Compound	Symmetry	Case	Method	Remark	Defect formation energy [eV]
VNbCSn	P-3m1, no. 164	neutral C vacancy (Vac_C) (next to 6 Nb), 32-atom supercell, referenced to the pure elements	r2SCAN	doubtful	2.04
CsMnCl3	Pm-3m, no. 221	neutral interstitial O (O_i), 30-atom supercell, referenced to the pure elements	r2SCAN	-	1.16
BaIrRhB2	I-4m2, no. 119	neutral Ir self-interstitial (Ir_i), 25-atom supercell, referenced to the pure elements	r²SCAN-L	doubtful: it includes the strain energy of another functional's geometry	0.23
Ga6N2P3As	P3m1	neutral P vacancy (site 1 of 3), 36-atom cell, from the pure elements	LDA	doubtful: it includes the strain energy of another functional's geometry	3.06
InGa2AlP4	P3m1, no. 156	neutral Ga vacancy (V_Ga) (site 1 of 2), 32-atom supercell, referenced to the pure elements	r2SCAN	-	4.59
Cs2K2CdP2	R-3m, no. 166	neutral Cs on the K site (Cs_K), 49-atom supercell, referenced to the pure elements	r2SCAN	-	0.02
Cd2HgZn3Se6	P3m1, no. 156	neutral interstitial H (H_i), 36-atom supercell, referenced to the pure elements	PBEsol	doubtful	1.77
Fe15Ni	Pm-3m, no. 221	neutral Fe vacancy (V_Fe) (site 4 of 4), supercell size: 32 atoms, chemical potential limit: Ni-rich	r²SCAN+rVV10	-	2.20